When the reaction HCO* → CO* + H* on Mo(110) is calculated with harmonic transition-state theory on optB88-vdW//rev-vdW-DF2 (remark: the same calculation in rev-vdW-DF2 missed its lab check on barriers), the log10 of the forward rate constant in s⁻¹ (200 °C) is 7.2, the log10 of the forward rate constant in s⁻¹ (300 °C) is 8.3, the log10 of the forward rate constant in s⁻¹ (400 °C) is 9.2 and the log10 of the backward rate constant in s⁻¹ (300 °C, per site at unit coverages) is 5.7.
We ran harmonic transition-state theory on RPBE//rev-vdW-DF2 on the reaction C2H4* → 2 CH2* on Ru(0001) and found that its log10 of the forward rate constant in s⁻¹ (200 °C) is 3.1, its log10 of the forward rate constant in s⁻¹ (300 °C) is 4.9, its log10 of the forward rate constant in s⁻¹ (400 °C) is 6.2, its log10 of the backward rate constant in s⁻¹ (300 °C, per site at unit coverages) is 3.2 and its log10 of the reaction probability per collision from the gas (300 °C) is -7.3.